Q: What does r2SCAN give for AgPtF6 (space group C2/c)?
A: The Ag spin moment magnitude (with SOC) is 0.47 Bohr magnetons.

Task: estimate the HSE06 result for NiLuCsO<sub>3</sub> (space group Cmcm).
Answer: calculated E<sub>g</sub>^dir 3.61 eV

Task: estimate the r2SCAN result for LaPtGa (space group P-6m2).
Answer: 5d-projected local density of states at the Fermi level per eV per lanthanum atom 0.54, 4f-projected local density of states at the Fermi level per eV per lanthanum atom 0.11, 5d-projected local density of states at the Fermi level per eV per platinum atom 0.24, 4s-projected local density of states at the Fermi level per eV per gallium atom 0.054 and 4p-projected local density of states at the Fermi level per eV per gallium atom 0.72

Task: estimate the r2SCAN+rVV10 result for SnSbSe<sub>3</sub> (space group P2<sub>1</sub>/m).
Answer: elastic stiffness C46 -0.3 GPa

Task: estimate the r2SCAN result for ScGe (space group Cmcm).
Answer: 3d-projected local density of states at the Fermi level per eV per scandium atom 0.80, 4s-projected local density of states at the Fermi level per eV per germanium atom 0.010 and 4p-projected local density of states at the Fermi level per eV per germanium atom 0.16

Task: estimate the r2SCAN result for ZnCdNaF<sub>6</sub> (space group P4<sub>2</sub>nm).
Answer: calculated band gap of the insulating spin channel 5.52 eV

Task: estimate the r2SCAN result for Ni<sub>9</sub>Mn<sub>2</sub>As (space group P4/mmm).
Answer: 3d-projected local density of states at the Fermi level per eV per manganese atom 0.20, 3d-projected local density of states at the Fermi level per eV per nickel atom 0.54, 4s-projected local density of states at the Fermi level per eV per arsenic atom 0.035 and 4p-projected local density of states at the Fermi level per eV per arsenic atom 0.33

Q: What does r2SCAN+rVV10 give for AgCs<sub>2</sub>HCl<sub>6</sub> (space group P4<sub>2</sub>/mnm)?
A: The mean net atomic charge of Cs from Bader analysis is 0.88 e, the mean net atomic charge of Ag from Bader analysis is 0.89 e, the mean net atomic charge of H from Bader analysis is 0.42 e and the mean net atomic charge of Cl from Bader analysis is -0.51 e.

Q: What does r2SCAN give for the 193Ir Mössbauer effect in Zn<sub>5</sub>Cu<sub>2</sub>Ir<sub>2</sub> (space group P-1)?
A: The iridium isomer shift referenced to metallic iridium is -0.54 mm/s.

Q: What does r2SCAN give for Bi<sub>2</sub>CuHf<sub>6</sub> (space group P-62m)?
A: The minimum Hf–Cu interatomic distance is 2.62 angstrom and the minimum Hf–Bi interatomic distance is 3.02 angstrom.

Q: What does r2SCAN give for Pd<sub>2</sub>Ni<sub>2</sub>Zr<sub>3</sub>Sb<sub>4</sub> (space group Pm)?
A: The elastic stiffness C46 is -1.5 GPa.

Task: estimate the r2SCAN result for Sn<sub>2</sub>IrLa<sub>3</sub> (space group Pnma).
Answer: 5d-projected local density of states at the Fermi level per eV per lanthanum atom 0.21, 4f-projected local density of states at the Fermi level per eV per lanthanum atom 0.028, 5d-projected local density of states at the Fermi level per eV per iridium atom 0.10, 5s-projected local density of states at the Fermi level per eV per tin atom 0.005 and 5p-projected local density of states at the Fermi level per eV per tin atom 0.14